We ran PBE on a neutral Sᵢ center in tetragonal NbSF₂ (space group P4/mmm, tetragonal) (calculated in a cell of 32 atoms) and found that its maximum change in position of a host atom is 0.690 Å.

We ran PBE on a neutral Bᵢ center in tetragonal GaBSb₂ (space group P4̄m2, tetragonal) (calculated in a cell of 64 atoms) and found that its maximum change in position of a host atom is 0.777 Å.